HSE06 on r2SCAN geometries run on SiC in P6_3mc, substitutional Ge on the Si site at the C core of the basal 90° Shockley partial dislocation, 4H polytype, Burgers vector 1/3⟨1-100⟩, line along ⟨11-20⟩, glide plane (0001), core structure: glide set, with the single-period reconstruction, one defect per 12.3 Å of line (remark: the same calculation in r2SCAN missed its lab check in Si) finished: binding energy to the dislocation (positive if they attract, Fermi level 0.51 eV above the valence band) = 0.26 eV, binding energy to the dislocation (positive if they attract, Fermi level 2.61 eV above the valence band) = 0.26 eV